First-principles data

HSE06 ΔSCF on r2SCAN+rVV10 geometries predicts that a surface Ti atom (bonded to 5 O, and to O of the adsorbate; 1.3 Å below the adsorbate-free surface's top heavy atom) beside the adsorbed product of the step O-TiI3* + H2O → O-TiI2(OH)* + HI (earlier: TiI4 binds at O-H and loses I as HI) on hydroxylated anatase TiO2(001), with 4.7 terminal OH per nm² (coverage 0.78 per nm²) (remark: its lab check passed, but had no case like this; the real surface's full reconstruction is left out; its calibration, in a metal, may not carry over; the product may have lower forms; less sure, as electrons probably drifted into a level that the hole pulls down; less sure for a transition metal in a compound) has a core-level Ti 2p3/2 binding energy (from the vacuum level of the adsorbate-free surface, calibrated to one measured line) of 463.59 eV.
PBEsol ΔSCF on r2SCAN+rVV10 geometries gives a surface Ti atom (bonded to 5 N, and to N of the adsorbate; 0.1 Å below the adsorbate-free surface's top heavy atom) beside intact adsorbed SiH3(NMe2) on bare TiN (100) substrate (coverage 0.86 per nm²) (remark: its lab check passed, but had no case like this; its calibration, in a metal, may not carry over) a core-level Ti 2p3/2 binding energy (from the Fermi level, calibrated to one measured line) of 454.77 eV.
RPBE ΔSCF on r2SCAN+rVV10 geometries gives a surface Ti atom (bonded to 8 Si, and to F of the adsorbate; level with the adsorbate-free surface's top heavy atom) beside intact adsorbed octafluorocyclobutane on clean (001)-oriented C54 TiSi2 surface (coverage 0.64 per nm²) (remark: its lab check passed, but had no case like this; the thin slab distorts; the surface is metastable, as it has a lower form; its calibration, in a metal, may not carry over; at best metastable, as a reacted form is lower) a core-level Ti 2p3/2 binding energy (from the Fermi level, calibrated to one measured line) of 453.84 eV.
r2SCAN ΔSCF predicts that a Ti atom (bonded to 2 N at 2.07 to 2.08 Å, 3 O at 2.11 to 2.58 Å and 1 Cl at 2.35 Å; bonded to the added Cl; in the electrode's outer plane that the polarization points towards) at Cl on N's site (0.9 Å into the electrode from the electrode's outer plane that the polarization points towards) in a stack of orthorhombic-phase Hf0.5Zr0.5O2 with TiN(111) top and bottom electrodes and 5.6 O atoms added per nm² (remark: atoms' shifts narrowly missed their lab check; one small model of the interface; the oxide has a head-to-head domain wall) has a core-level Ti 2p3/2 binding energy (from the Fermi level, calibrated to one measured line) of 454.30 eV and a core-level Ti 2p binding-energy shift (relative to the mean line inside the electrode without the defect) of -0.85 eV.